formula & symmetry & system & functional & remark & result \\
\hline
YSnSbO6 & P-31m & - & SevenNet-0 (machine-learned potential) & - & second-order elastic constant C44 49.16 GPa; maximum phonon frequency at Γ (simulation cell) 633.1 1/cm; VRH Poisson's ratio 0.305; longitudinal sound speed in the polycrystalline material 5.664 km s⁻¹; vt (polycrystal) 3.003 km s⁻¹; Debye characteristic temperature from elastic data 416.6 K \\
tolovkite (IrSbS) & P213 & P substituting for S, 1 in 8 & r2SCAN+D3(BJ)-ATM & - & theoretical maximum gap around the Fermi energy 1.426 eV; theoretical HOMO-LUMO gap 0.000 eV \\
barium iridium silver carbide (Ba2IrAgC) & P4/mmm & - & r2SCAN & - & lattice parameter along the a axis 5.874 Å; c lattice constant 3.867 Å \\
scandium rhodium phosphide (Sc2Rh5P2) & P4/mmm & - & r2SCAN+SOC & - & density of states within about 0.4 eV of the Fermi energy 0.488 states/eV per atom \\
gadolinium nickel arsenide (Gd2Ni12As7) & P-6 & point defect Sc_Gd (18-fold site), sublattice concentration 1/4 & PBEsol & - & ΔE_sub 0.50 eV \\
WNi3Zn2 intermetallic & P4/mmm & (101)-oriented surface, t_film = 5.1 Å & HSE06 & - & theoretical VBM–CBM gap 0.00 eV \\
MgCd5S5Se & P3m1 & point defect Sb_Se, sublattice concentration 1/4 & vdW-DF2 & doubtful: the moment doesn't fit the electron count, so bands are partly filled on this k-mesh & net μ_spin per cell 0.556 μB; maximum local spin moment 0.252 μB \\
MgSbSe2I(100) surface & C2/m & t_film = 6.6 Å & r2SCAN & - & ionization potential 5.71 eV \\
Sc4HfRu & P4/mmm & (110) surface, 9.0 Å film & HSE06 & - & density of states within about 0.2 eV of the Fermi energy 0.794 states/eV per atom \\
La3PtCu & C2/m & (010) surface, 8.1 Å film & r2SCAN & - & density of states within about 0.2 eV of the Fermi energy 0.945 states/eV per atom \\
calcium copper platinum oxide (CaCuPtO4) & Imma & neutral point defect Vac_Pt, 28-atom cell, chemical potentials of the pure elements & SevenNet-0 (machine-learned potential) & - & E_f 2.48 eV \\
beryllium zinc selenide (Be2Zn3Se5) & R3m & (11-20)-oriented surface, t_film = 7.7 Å & PBEsol & - & surface energy 0.40 J/m^2 \\
Mg6RhAg2 intermetallic & P-3m1 & (10-10)-oriented surface, t_film = 8.0 Å & r2SCAN & doubtful & density of states within about 0.2 eV of the Fermi energy 0.456 states/eV per atom \\
FePd3Cu intermetallic & Cmcm & (001)-oriented surface, t_film = 7.7 Å & r2SCAN & - & density of states within about 0.2 eV of the Fermi energy 0.603 states/eV per atom; spin polarisation in the vicinity of the Fermi level -53.57 %; maximum local spin moment 3.474 μB \\
hexagonal Pt2Si & - & point defect Ni_Pt (11-fold site), 16.7% Ni-doped & WC & - & density of states within about 0.4 eV of the Fermi energy 0.299 states/eV per atom \\
sodium copper fluoride (NaCuF3) & Pnma & (100)-oriented surface, t_film = 5.6 Å & r2SCAN+D3(BJ) & - & magnetization M 0.20 μB per atom \\